Crystal; Space group; System; Method; Remark; Result
Al3In5N8; Cm, No. 8; -; DFT (LDA); doubtful: it includes the strain energy of another functional's geometry; energy of formation -0.74 eV/atom
GeSiO4; C2, No. 5; F_i^{0}, pure-element reservoirs, 36-atom supercell; SevenNet-l3i5 (machine-learned potential); -; defect formation energy -0.63 eV
Al6As2PSb3; P31m, No. 157; -; DFT (PBE); -; "density 3.740 g/cm³; mean distance to the nearest neighbour 2.502 Å; lattice constant a 7.250 Å; lattice constant c 6.905 Å; mean distance from As to its 4 nearest neighbours 2.541 Å; mean distance from P to its 4 nearest neighbours 2.446 Å"
Al2PAs(11-20); R3m, No. 160; 11.9 Å thick film; DFT (PBE); -; "mean distance to the nearest neighbour 2.390 Å; distance between the film's outermost nuclei 10.61 Å; shortest distance between two atoms 2.336 Å"
Al3GaN4; -; atomically thin sheet; DFT (PBE); -; ionization energy 5.30 eV
KHgSb(11-20); P6_3/mmc, No. 194; 9.6 Å thick film; DFT (PBEsol); -; surface energy 0.37 J/m2
Ba2SnPbHf4O12; Pmm2; -; HSE06@PBE; -; computed band gap 4.29 eV
Cd2SeTe; P3m1; (11-20) surface, 4.4 Å film; HSE06@PBE; -; ionization energy 6.19 eV
CuMnSb; I-4m2; Bi substituting for Sb, 1 in 8; PET-OMat-S (machine-learned potential); doubtful; substitution energy 0.59 eV
CuPt-ordered InGaSb2(11-20); R3m, No. 160; 8.9 Å thick film; DFT (PBEsol); -; surface energy 0.46 J/m2
SrCuSb; P6_3/mmc, No. 194; V_Cu^{0}, pure-element reservoirs, 24-atom supercell; DFT (LDA); doubtful: it includes the strain energy of another functional's geometry; defect formation energy 0.16 eV
HfZr2TiN2; Amm2; -; DFT (PBEsol); -; bulk modulus 197 GPa
Al4TeSeS2; P3m1, No. 156; Sn_Al (site 3 of 4), 1 of 16 replaced; TPSS; doubtful; "net spin moment of the cell 0.000 μB; largest spin moment on one atom 0.000 μB"
BaPbBiSbS6; Cm, No. 8; -; DFT (PBE); -; "mean distance from Ba to its 5 nearest neighbours 3.215 Å; mean distance from Pb to its 5 nearest neighbours 2.974 Å"
ReNCl4 (rhenium nitride tetrachloride); I4, No. 79; V_Re^{0}, 24-atom supercell; rev-vdW-DF2; -; "computed widest gap near the Fermi level 0.437 eV; computed gap between filled and empty levels 0.152 eV"
TaSiC2; P3m1, No. 156; -; DFT (PBE); -; density of states within about 0.4 eV of the Fermi level 0.355 states/eV per atom
LiAlSe2 (lithium aluminum diselenide); I-42d, No. 122; -; RPBE; -; volume 24.6 Å³/atom
RhPb2(101); I4/mcm, No. 140; 4.4 Å thick film; optB88-vdW; -; density of states within about 0.2 eV of the Fermi level 0.832 states/eV per atom
TiTaGe2Si2; C2, No. 5; -; SCAN; -; density of states within about 0.4 eV of the Fermi level 0.309 states/eV per atom
In3GaAl2N6; P3m1; Sc substituting for In (site 3 of 3), 1 in 9; hybrid DFT (HSE06); -; "computed widest gap near the Fermi level 1.463 eV; computed gap between filled and empty levels 1.463 eV"
tetragonal yttrium oxide fluoride(100); P4/nmm, No. 129; 3.8 Å thick film; DFT (PBEsol); -; ionization energy 5.74 eV
IrRh4Al5; P4/m, No. 83; -; DFT (PBEsol); doubtful; density of states within about 0.4 eV of the Fermi level 0.276 states/eV per atom
LaYO3 (lanthanum yttriate); C2/m, No. 12; (001) slab, 22.9 Å thick film; vdW-DF-C09; doubtful: it includes the strain energy of another functional's geometry; surface energy 1.07 J/m2
Nb2W5(001); C2/m, No. 12; 5.2 Å thick film; DFT (PBEsol); -; surface energy 3.75 J/m2